According to PET-OMat-S (machine-learned potential), Sn<sub>2</sub>Pb<sub>2</sub>S<sub>3</sub>Se (Cm) (remark: doubtful: the cell and its end members may not have kept one structure) has an E<sub>mix</sub> (ref. Pb<sub>4</sub>S<sub>3</sub>Se and Sn<sub>4</sub>S<sub>3</sub>Se, both C2/m) of 2.875 meV/atom.

At the DFT-r2SCAN level, SnPb<sub>3</sub>S<sub>3</sub>Se (Cm) (remark: doubtful: the cell and its end members may not have kept one structure) shows an E<sub>mix</sub> (ref. Pb<sub>4</sub>S<sub>3</sub>Se and Sn<sub>4</sub>S<sub>3</sub>Se, both C2/m) of 4.028 meV/atom.